Computed values

thallium lanthanum thulium telluride Tl3LaTm2Te6 [#12] by r2SCAN+rVV10 → hole mass (at 2° from the normal to the ab plane) 0.18 m_e, hole mass (across that direction) 0.30 m_e
sodium calcium aluminum phosphide Na3Ca3AlP4 [#186] by r2SCAN meta-GGA → hole mass (in the ab plane) 1.4 m_e, hole mass (along c) 0.28 m_e
sodium strontium vanadium oxide Na2SrV2O7 [#155] by r2SCAN meta-GGA → hole mass (in the ab plane) 14 m_e, hole mass (along c) 2.5 m_e
cesium manganese chloride Cs3MnCl7 [#127] by r2SCAN+U+rVV10 → hole mass (in the ab plane) 4.8 m_e, hole mass (along c) 2.9 m_e
scandium chromium chloride ScCrCl6 [#5] by r2SCAN+U+rVV10 → hole mass (at 6° from [101]) 2.7 m_e, hole mass (along b) 4.8 m_e, hole mass (at 6° from [10−1]) 7.9 m_e
rubidium rhodium sulfide RbRh3S5 [#12] by r2SCAN meta-GGA → hole mass (at 10° from the normal to the ab plane) 1.6 m_e, hole mass (at 10° from a) 2.8 m_e, hole mass (along b) 4.1 m_e
manganese technetium chloride MnTcCl6 [#5] by r2SCAN+U+rVV10 → hole mass (along b) 11 m_e, hole mass (along a) 12 m_e
Ge7Si9 [P1] by r2SCAN meta-GGA → hole mass (at 23° from [1−11]) 0.26 m_e, hole mass (at 6° from [011]) 0.29 m_e, hole mass (at 9° from the normal to the bc plane) 0.34 m_e
barium plutonium oxide Ba2PuO3 [#36] by r2SCAN meta-GGA → hole mass (along c) 16 m_e
Ho2Ge2O7 [#92] by r2SCAN meta-GGA → hole mass (in the ab plane) 22 m_e, hole mass (along c) 9.1 m_e
rubidium potassium plutonium bromide RbKPuBr6 [#163] by r2SCAN+rVV10 → hole mass (in the ab plane) 8.0 m_e, hole mass (along c) 2.0 m_e
sodium thallium sulfide Na5TlS4 [#11] by r2SCAN meta-GGA → hole mass (at 2° from the normal to the bc plane) 0.46 m_e, hole mass (at 2° from c) 2.8 m_e, hole mass (along b) 2.8 m_e